Formula, Method, Shortest adsorbate-to-substrate P–Co bond distance [Å], F–P bond distance in the adsorbate [Å]
"PF3 adsorbate on CoSi2(111), Si-terminated", rev-vdW-DF2, 2.08, 1.58